Computed values

DFT-PBEsol predicts that antiperovskite K3AuO has a calculated band gap of 0.46 eV. HSE06@PBE gives SnGe2N4 (No. 11) a calculated band gap of 2.51 eV.